Calculated properties

We ran r2SCAN on a carbon-for-oxygen substitution complexed with a carbon-for-oxygen substitution (CO–CO) in low quartz (O₂Si) (q = 0) (remark: such values missed their lab check) and found that its initial-state shift in O 1s core-electron binding energy (ΔCEBE) from its perfect-crystal value, for a single atom 2.7 Å from the defect center is -0.16 eV, its initial-state O 1s core-level binding-energy shift relative to the perfect crystal, averaged over 2 atoms 2.8 Å from the defect center is 0.04 eV, its initial-state shift in O 1s core-electron binding energy (ΔCEBE) from its perfect-crystal value, for a single atom 2.9 Å from the defect center is -0.03 eV, its initial-state O 1s core-level binding-energy shift relative to the perfect crystal (single atom 3.1 Å from the defect center, lower value of the 2 inequivalent sites at that distance) is 0.05 eV, its initial-state chemical shift of the oxygen 1s binding energy, referenced to the perfect lattice, for the atom with the higher value of 2 distinct kinds lying 3.1 Å from the centre of the defect is 0.17 eV and its initial-state shift in O 1s core-electron binding energy (ΔCEBE) from its perfect-crystal value, for a single atom 3.3 Å from the defect center is 0.08 eV. We ran r2SCAN on a lead-for-indium substitution (PbIn) in bixbyite In₂O₃ in Ia-3, cubic (charge state +1, at the In site coordinated by 6 O at 2.13–2.23 Å) (remark: such values missed their lab check) and found that its initial-state O 1s core-level binding-energy shift relative to the perfect crystal, averaged over 2 atoms 2.1 Å from the defect center is 0.85 eV, its initial-state O 1s core-level binding-energy shift relative to the perfect crystal, averaged over 4 atoms 2.2 Å from the defect center is 0.80 eV and its initial-state O 1s core-level binding-energy shift relative to the perfect crystal, averaged over 2 atoms 3.8 Å from the defect center is 0.35 eV.